gaseous TeMe(NEt2), name: (diethylamido)(methyl)tellurium / ωB97X-D3(BJ) / Te-C distance (center to ligand) 2.128 Å / Te-N distance 2.017 Å / C-Te-N angle 98 degrees